CoPtAl2 (space group R3) by r²SCAN (remark: doubtful: it includes the strain energy of another functional's geometry) → energy of formation -0.72 eV per atom
PbHg2Te3 (space group P-3m1) by r²SCAN+rVV10 → energy of formation -0.19 eV per atom
Ca3Mo2O7 (space group I4/mmm) by PBEsol → energy of formation -2.50 eV per atom
C11H20N2O3 (space group P1) by r²SCAN+D3(BJ) (remark: doubtful: the cell isn't fully relaxed) → energy of formation -0.35 eV per atom
Cd5ZnSe5Te (space group Pmm2) by r²SCAN → energy of formation -0.72 eV per atom
Ti3PtS8 (space group P-3m1) by r²SCAN+D3(BJ) → energy of formation -1.30 eV per atom
CdSr2O3 (space group C2/m) by r²SCAN → energy of formation -2.38 eV per atom
Zr2Cu3AgGe4 (space group C222) by PET-OMAD-S (machine-learned potential) → energy of formation -0.29 eV per atom
Cs4CdZnSn2 (space group C2/m) by PBEsol+D3(BJ) (remark: doubtful: it includes the strain energy of another functional's geometry) → energy of formation -0.19 eV per atom
Ru5CuAl6 (space group Cmmm) by r²SCAN → energy of formation -0.70 eV per atom
IrCo4Al2 (space group R3m) by PBEsol → energy of formation -0.10 eV per atom
MgZrAu (space group P4/nmm) by PET-OMat-S (machine-learned potential) → energy of formation -0.44 eV per atom